Calculated properties

compound  space group  case  theory  remark  energy relative to the Cm order with 37% unlike pairs [meV/atom]
In3GaAlSb5  P1  P1 order with 47% unlike pairs  GGA-PBEsol  doubtful: it includes the strain energy of another functional's geometry  -2.339